Calculated properties

| compound | symmetry | theory | remark | result |
|---|---|---|---|---|
| tetragonal Au₃Cr₅ | P4/mmm, No. 123 | PBEsol+SOC | doubtful: the run may have ended in a false, metastable or unconverged electronic or spin state | electronic density of states near the Fermi level (within about 0.2 eV) 1.090 states/eV per atom; largest local magnetic moment (spin contribution) 3.160 Bohr magnetons |
| rhombohedral C₆H₁₈Cr₂N₁₂ | R-3, No. 148 | SOGGA11 | - | largest local magnetic moment (spin contribution) 2.881 Bohr magnetons |